Computed values

C₅Si₄Ti (No. 160), -1% biaxial strain in the (0001) plane
functional: PBEsol
strain normal to the (0001) plane: 0.335 %

GeSi₂Sn (No. 157), -2% biaxial strain in the (0001) plane
functional: PBEsol
strain normal to the (0001) plane: 0.776 %

Al₅GaIn₂N₈ (No. 156), -0.8% biaxial strain in the (0001) plane
functional: PBE
strain normal to the (0001) plane: 0.423 %

Ga₂La (No. 191), +1% biaxial strain in the (0001) plane
functional: PBEsol
strain normal to the (0001) plane: -0.784 %

BiClPbZn (No. 187), +2% biaxial strain in the (0001) plane
functional: rev-vdW-DF2
strain normal to the (0001) plane: -0.657 %

BaO₈P₂Sr₂ (No. 166), +4.5% biaxial strain in the (0001) plane
functional: PBE
strain normal to the (0001) plane: -2.497 %

Ga₆S₂Se₃Te (No. 150), -3.6% biaxial strain in the (0001) plane
functional: PBE+D3(BJ)
strain normal to the (0001) plane: 2.239 %

wurtzite OZn, -1.5% biaxial strain in the (0001) plane
functional: PBEsol
strain normal to the (0001) plane: 1.509 %

4H-SZn, -2.25% biaxial strain in the (0001) plane
functional: PBEsol
strain normal to the (0001) plane: 1.469 %

trigonal GeSb₄Te₇, -1.5% biaxial strain in the (0001) plane
functional: rev-vdW-DF2
strain normal to the (0001) plane: 1.667 %

BiMn (No. 194), +1.2% biaxial strain in the (0001) plane
functional: PBEsol
strain normal to the (0001) plane: -0.987 %

Ga5Al3Se8 (P3m1), -2% biaxial strain in the (0001) plane
functional: r²SCAN+D3(BJ)
strain normal to the (0001) plane: 1.065 %

AsGa₆N₅ (No. 157), -1.2% biaxial strain in the (0001) plane
functional: PBEsol
strain normal to the (0001) plane: 0.582 %

STe₅Zr₃ (No. 156), -2% biaxial strain in the (0001) plane
functional: PBE+D3(BJ)
strain normal to the (0001) plane: 1.228 %

WMoS3Se (P3m1), +3% biaxial strain in the (0001) plane
functional: PBE+D3(BJ)
strain normal to the (0001) plane: -0.994 %

Mo2VReS8 (P-6m2), +1% biaxial strain in the (0001) plane
functional: PBE+D3(BJ)
strain normal to the (0001) plane: -0.389 %

Al₂BiLuO₆ (No. 146), +2.4% biaxial strain in the (0001) plane
functional: PBE
strain normal to the (0001) plane: -1.302 %

Mg2CdZn5O8 (R3m), -0.75% biaxial strain in the (0001) plane
functional: PBE
strain normal to the (0001) plane: 0.561 %

Zn3GeO4 (R3m), +0.5% biaxial strain in the (0001) plane
functional: r²SCAN+rVV10
strain normal to the (0001) plane: -0.379 %

BaO₃Re (No. 186), +1% biaxial strain in the (0001) plane
functional: PBEsol
strain normal to the (0001) plane: -0.057 %

Co₃GeSi₂Ti₃ (No. 189), +1.6% biaxial strain in the (0001) plane
functional: PBE
strain normal to the (0001) plane: -1.553 %

CMoNZr (No. 164), -1.5% biaxial strain in the (0001) plane
functional: PBEsol
strain normal to the (0001) plane: 1.190 %

Co4GeSi3 (R3), +0.5% biaxial strain in the (0001) plane
functional: r2SCAN
strain normal to the (0001) plane: -0.371 %

N₅Ti₂VZr₂ (No. 166), +1.6% biaxial strain in the (0001) plane
functional: PBEsol
strain normal to the (0001) plane: -1.382 %

Bi₃GeSbTe₇ (No. 156), -1.5% biaxial strain in the (0001) plane
functional: rev-vdW-DF2
strain normal to the (0001) plane: 1.721 %

dhcp Al (P63/mmc), +2% biaxial strain in the (0001) plane
functional: PBE
strain normal to the (0001) plane: -1.391 %

Ag5CuSn6 (P-3m1), -0.5% biaxial strain in the (0001) plane
functional: LDA
strain normal to the (0001) plane: 0.353 %

Bi₂CrV (No. 164), +0.8% biaxial strain in the (0001) plane
functional: PBEsol
strain normal to the (0001) plane: -0.885 %

Ga4TeSe3 (P3m1), -2% biaxial strain in the (0001) plane
functional: PBE+D3(BJ)
strain normal to the (0001) plane: 1.040 %

InTe (No. 160), +2.4% biaxial strain in the (0001) plane
functional: PBE+D3(BJ)
strain normal to the (0001) plane: -1.914 %

AlGaN₂ (No. 156), +0.5% biaxial strain in the (0001) plane
functional: PBEsol
strain normal to the (0001) plane: -0.263 %

CNTi₂ (No. 166), -1% biaxial strain in the (0001) plane
functional: PBE
strain normal to the (0001) plane: 0.577 %